DFT (r2SCAN) run on CuIr3Hf4 (space group Pm) finished: shear modulus = 54 GPa, Young's modulus = 148 GPa
DFT (r2SCAN) run on Zr7B3 (space group P-6m2) finished: volume = 17.4 Å³ per atom
DFT (r2SCAN) run on Na4Ir3O8 (space group P4132) (remark: the magnetic order is undecided) finished: net magnetic moment = 0.00 μB per atom
DFT (r2SCAN) run on Cs4SiTe4 (space group P-43m) finished: shear modulus = 5 GPa, Young's modulus = 12 GPa
DFT (r2SCAN) run on CoSr2TeSe5 (space group I-4m2) finished: density = 5.34 g/cm³, energy above competing phases = 171 meV/atom, cohesive energy = 3.58 eV/atom, states at Fermi level = 0.35 per eV per atom
DFT (r2SCAN) run on Zn2Na (space group Fd-3m) finished: density = 4.70 g/cm³, cohesive energy = 1.38 eV/atom, states at Fermi level = 0.225 per eV per atom
r²SCAN+D4 run on Bi2Po2S (space group R-3m) finished: bulk modulus = 30 GPa
r²SCAN+U run on NiCuF6 (space group P-1) finished: volume = 10.8 Å³ per atom
the RPA on two polymorphs run on ZrOS (space group P213) finished: correction by the RPA to the energy above the start = 0.0 meV per atom, energy above the start by the RPA = 0.0 meV per atom
r²SCAN+U run on VCu3O5 (space group P-1) finished: formation energy = -1.37 eV per atom
DFT (r2SCAN) run on AlCuPt2 (space group I4/mmm) finished: net magnetic moment = 0.00 μB per atom
r²SCAN+rVV10 run on TiSn3O5 (space group P-1) finished: net magnetic moment = 0.00 μB per atom